DFT results

| Formula | Symmetry | Case | Theory | Remark | Result |
|---|---|---|---|---|---|
| water-induced Y–O bond scission in aqueous YCl2(H2O)-OY(OH)2(H2O) (a molecular model of Y2O3) | - | 3 further explicit waters, in pure water, hydrolysis | r2SCAN-D4/SMD//B3LYP-D4 | this method missed its lab check; the metal has fewer neighbors than in many solids, so may react far more easily than its film; the metal may hold too few waters; ωB97M-V's barriers on metals are below measured ones; forms with a further bridge, which can be much lower, were left out | maximum Gibbs energy rise from the reactants or any minimum to a later transition state at 25 °C 34.2 kJ/mol; log10 of the Eyring rate constant per bond (s⁻¹) in pure water at 25 °C 6.8 |
| C54 TiSi2 (131) twin boundary with interstitial carbon | - | 1.37 solute atoms per nm², with a the shortest axis and c the longest | r²SCAN | not checked against measurements | energy of segregation from the same kind of site in bulk TiSi2 to the most stable site (negative if bound) -1.28 eV |
| (552)[1-10] STGB in β-Sn | - | - | r²SCAN | this method missed its lab check; r2SCAN puts another bulk phase lower; may depend on the cell's size; the boundary is a wide layer | grain-boundary energy, γGB 0.277 J m⁻²; boundary excess volume Vxs per unit area 0.26 angstrom |
| m-zirconia | - | missing Zr atom adjacent to Sn at the Zr position (v_Zr–Sn_Zr), in the lowest form on its migration path | r²SCAN | a rival form or path lies close; not checked against measurements | lowest eigenvalue of the elastic dipole tensor in charge state -4, with the Fermi level at the VBM (positive for lattice expansion) 2.8 eV; P2 (principal elastic dipole components ordered P1 ≤ P2 ≤ P3, positive = expansive), q = -4, EF = E_VBM 5.7 eV; largest principal elastic dipole component, q = -4, Fermi level referenced to and set at the VBM (positive sign for lattice dilation) 21.1 eV |
| zinc-blende SiC (3C, F-43m) containing 4.5×10²⁰ As atoms/cm³ in place of 0.926% of the Si atoms | - | periodic array of neutral dopants, at the undoped r2SCAN lattice, no spin-orbit coupling | TASK on r2SCAN geometries | not checked against measurements | free-electron-to-donor ratio n/ND 1 |
| pristine (010) facet of Pnma NiSi (smallest lattice constant b) | - | surface Si atom (bonded to 4 Ni and Si, and to Ru of the adsorbate; 0.1 Å above the adsorbate-free surface's top heavy atom) beside reacted RuCp2 (rearranged), coverage 0.89 per nm² | r2SCAN ΔSCF on r2SCAN+rVV10 geometries | its lab check passed, but had no case like this; the thin slab distorts; the surface is metastable, as it has a lower form; other products may be lower | binding energy Eb of the silicon 2p3/2 level with respect to the Fermi energy after calibration to one experimental line 99.48 eV; EB(Si 2p3/2) − EB(substrate Si 2p3/2) -0.08 eV; Si 2p3/2 CLS in the initial-state approximation, relative to the substrate peak 0.07 eV; Si 2p3/2 XPS shift due to final-state effects, measured from the substrate's own peak -0.15 eV |
| bare Mo(110) | - | surface Mo atom (bonded to 2 H and 10 Mo, and to S of the adsorbate; 0.1 Å above the adsorbate-free surface's top heavy atom) beside reacted H2S (split into S (on Mo) and 2 × H (on Mo)), coverage 0.89 per nm² | r2SCAN on r2SCAN+rVV10 geometries | other products may be lower | Bader charge on Mo in the ground state 0.42 e; q_Bader(Mo) with the core hole (hole charge included) -0.03 e |
| fluorine outdiffusion at the copper (111) surface | - | 2.0 F atoms/nm², from its most stable site up to 2.15 Å deep to that on the surface | r2SCAN+rVV10 + harmonic transition-state theory on rescaled rev-vdW-DF2 geometries and vibrations | not checked against measurements; almost no barrier, so only a formal rate | log10 of the rate coefficient in 1/s at 200 °C 12.9; log10 of the rate coefficient in 1/s at 300 °C 13.0; log10 of the rate coefficient in 1/s at 400 °C 13.0 |
| hydroxylated α-Al2O3(0001) (15.3 bridging OH/nm²) | - | N atom (in C12H30HfN3; bonded to 2 C and Hf; one of 3 alike) of the adsorbed product of the step O-H* + Hf(NEt2)4 → O-Hf(NEt2)3* + HNEt2, coverage 0.73 per nm² | PBEsol ΔSCF on r2SCAN+rVV10 geometries | not checked against measurements; the product may have lower forms | core-level N 1s binding-energy shift (relative to N bonded to 2 C and Hf in gaseous Hf(NEt2)4) -1.36 eV |
| the gas-phase dissociation SiH3Cl⁺ → SiH2Cl⁺ + H | - | - | ωB97M-V//ωB97X-D3(BJ) | not checked against measurements | reaction energy for dissociation at 0 K 0.46 eV |
| F-Si(110) surface with each top Si atom singly terminated | - | etch step (*Si)SiF3 + HF(g) → *SiH + SiF4(g) (HF breaking the last Si-Si back bond; once the site has reacted with 2 F2), 1.25 nm² cell | r2SCAN+rVV10 | not checked against measurements | E_ads of the reactant (negative if bound) -0.29 eV |
| pristine tetragonal SrTiO3(001) with SrO termination | - | etch step *OH + *OH → *O + H2O(g) (H2O forming from OH and a neighbouring OH; once the site has reacted with 2 HBr), 1.21 nm² cell | HSE06-D3(BJ)//r2SCAN+rVV10 | not checked against measurements; the initial surface may have a lower form | ΔE_rxn including desorption of the products 1.50 eV |
| θ-CuAl2 | I4/mcm | Li on Al's site | r²SCAN | not checked against measurements | minimum principal component of the elastic dipole tensor (positive = expansive) -1.1 eV; middle principal value of the elastic dipole tensor Pij (positive = expands the crystal) -0.4 eV; maximum eigenvalue of the elastic dipole tensor Pij (positive = expansive) 1.8 eV |
| SiClI → SiI + Cl (gas phase) | - | - | CCSD(T)//ωB97X-D3(BJ) | not checked against measurements | bond dissociation energy (BDE) at 0 K 4.24 eV |
| amorphous Si3N4 at surface coverages of 4.3 nm⁻² for NH2 and 4.3 nm⁻² for NH | - | band of the rock of NH2 bonded to Si (the lower in wavenumber of 2 such; 4 modes per cell), 1.2 nm² cell | r2SCAN+rVV10 | such values missed their lab check in r2SCAN+rVV10; one small patch, and a learned potential made the glass | intensity-weighted mean harmonic frequency 874 cm⁻¹; ν̃_harm with H replaced by ²H 698 cm⁻¹ |
| the gas-phase silylation TaCl5 + Si2Cl6 → Ta(SiCl3)Cl4 + SiCl4 | - | - | CCSD(T)//ωB97X-D3(BJ) | not checked against measurements | enthalpy change of the reaction at 298 K 28.6 kJ/mol |
| disilicon dinitride oxide (Si2N2O) | Cmc21, no. 36 | missing O atom adjacent to B at the Si position (v_O–B_Si), charge 0, spin 1/2, about C1 symmetry, nucleus: Si with 3 N at 1.73 to 1.74 Å, with the most spin | DD-PBE0 on HSE06 geometries | - | spin density integrated over the atom's Voronoi cell 0.657 electrons |
| reaction Ru(PhEt)(chd)* + O* → Ru(cyclo[C(CHCH3)CHCHCHCHCH])(chd)* + OH* on Ru(10-11) | - | PhEt: ethylbenzene, chd: 1,3-cyclohexadiene | r2SCAN+rVV10//rev-vdW-DF2 | this method puts whole depositions too far uphill | ΔrE for separately adsorbed species -3.23 eV |
| amorphous InZnO_x (In/Zn = 5/1) | - | In atom (neighbours O at 2.06, 2.09, 2.13, 2.16 and 2.35 Å; nearest metal In at 3.24 Å; 2.16 Å from the defect) at an O vacancy (charge +1; the missing O was bonded to 3 In; nearest metals In at 1.8 Å, In at 2.0 Å, In at 2.2 Å, In at 3.6 Å and In at 3.6 Å) | HSE06 on r2SCAN geometries | a learned potential made the glass; this form is never the stable one in HSE06 | Ns↑ − Ns↓ in the atom's PAW sphere 0.000 electrons; p spin population ρp inside the atom's PAW sphere 0.008 electrons; on-site d spin population (PAW sphere) 0.009 electrons |
| AlN(0001), with NH2 on three in four of the top Al atoms and NH3 on the rest | - | reaction NH2* + BuSH → SBu* + NH3 (BuSH = butanethiol), 1.00 nm² cell | HSE06-D3(BJ)//r2SCAN+rVV10 | not checked against measurements; the polar slab has an unscreened field | reaction energy from the separated reactants to the adsorbed products -0.24 eV; energy of the separated products relative to the separated reactants 0.03 eV; desorption energy E_des of the gas-phase product 0.28 eV |
| gas-phase ion-pair formation e⁻ + GaMe3(NMe3) → GaMe3⁻ + NMe3⁺ + e⁻ | - | - | ωB97M-V//ωB97X-D3(BJ) | not checked against measurements | Eth (thermochemical, 0 K) 8.80 eV |
| gaseous [Sc(NMe2)3]2 | - | - | PBE0-D3(BJ) | - | permanent electric dipole moment 0.55 D; energy of the highest occupied molecular orbital -5.60 eV; calculated ΔE_HOMO-LUMO 4.86 eV; E_ZPVE 1281.6 kJ/mol; absolute entropy at 298 K (standard state) 834 J/(mol K); harmonic frequency of the mode with the highest IR intensity 2945 cm⁻¹ |
| uncovered (111) face of rhodium | - | F atom (bonded to C; one of 3 alike) of intact adsorbed CF3COOH, coverage 1.01 per nm² | r2SCAN ΔSCF on r2SCAN+rVV10 geometries | not checked against measurements | F 1s XPS chemical shift referenced to F bonded to C in the free CF3COOH molecule after addition of the adsorbate-free surface's work function -2.41 eV; F 1s CLS in the initial-state approximation, relative to F bonded to C in gas-phase CF3COOH, after addition of the adsorbate-free slab's work function -0.28 eV; final-state component ΔE_final of the F 1s shift from F bonded to C in CF3COOH gas, after addition of the work function of the surface without adsorbate -2.13 eV |
| the reaction MoO2Br* → MoOBr* + O* on Si-terminated hexagonal MoSi2(10-11) | - | - | rev-vdW-DF2 | this method puts whole depositions too far uphill | ΔrE for separately adsorbed species -0.07 eV |